Calculated properties

Within AM05, the GaCu₄Pt (101̄0) surface (P3̄m1) (film thickness 7.2 Å) is found to have a density of states within about 0.2 eV of the Fermi level of 0.382 states/eV per atom.

Ru_Cr× in Ru₃Cr (Imm2) (36-atom simulation cell) was studied in HSE, where its density of states within about 0.4 eV of the Fermi level equals 0.754 states/eV per atom.

Agᵢ× in ZnAgYLa (P4mm) (32-atom simulation cell) was studied in r²SCAN, where its density of states within about 0.4 eV of the Fermi level equals 0.800 states/eV per atom.

Vac_O× (site 2 of 2) in RbC₃O₃ (C2/m) (28-atom simulation cell) was studied in r²SCAN, where its net spin moment of the cell equals 2 μB, its largest spin moment on one atom equals 0.546 μB and its median energy of the optical transitions equals 2.293 eV.

Within r²SCAN, B20 RuGe is found to have a lattice constant a of 4.854 Å. Measurements on it find a = 4.85 Å (cubic).

the U₂SbAsSe₂ (010) surface (P2₁/m) (film thickness 8.0 Å) was studied in PBEsol+SOC, where its computed band gap equals 0.00 eV.

Al₈In (I4/mmm) was studied in vdW-DF2 (remark: doubtful), where its density of states within about 0.4 eV of the Fermi level equals 0.454 states/eV per atom.

Pb_Al in Al₂AuCa (Cmcm) (1 in every 16 substituted) was studied in HSE, where its density of states within about 0.4 eV of the Fermi level equals 0.247 states/eV per atom.

Within HSE, Y_Pd in pyrite-type PdN₂ (1 in every 8 substituted) is found to have a computed gap between filled and empty levels of 0.000 eV.

Within SCAN+rVV10, S_Pb× (site 1 of 7) in Pb₇SSe₂Te₄ (P1) (28 atoms per supercell, pure elements as reference) (remark: doubtful: it includes the strain energy of another functional's geometry) is found to have a formation energy of 1.63 eV.

The (001) surface of CaBi2O4 (C2/m) (6.1 Å film) was studied in HSE, where its surface energy equals 0.19 J/m².

the GaAg₂S₃ (010) surface (Cc) (film thickness 17.9 Å) was studied in vdW-DF-cx, where its density of states within about 0.2 eV of the Fermi level equals 0.647 states/eV per atom.

Within TM, Be_Co in gamma′-Co₃Ta (Be doping level: 8.33%) is found to have a density of states within about 0.4 eV of the Fermi level of 0.835 states/eV per atom.

A slab cut parallel to the (110) plane of Zr₅NO₂ (around 10 Å in thickness, indices relative to the ordered structure's axes, outermost O exchanged for Se) was studied in GGA-PBEsol, where its work function equals 3.48 eV.

La2AgIn3 (P3m1) was studied in r²SCAN+SOC, where its density of states within about 0.2 eV of the Fermi level equals 0.161 states/eV per atom.

Within v2-sregTM, a neutral Sn-on-In antisite (site 1 of 3) in Sr2Ag3In4Sn (P-4m2) (30-atom cell) is found to have a density of states within about 0.4 eV of the Fermi level of 0.396 states/eV per atom.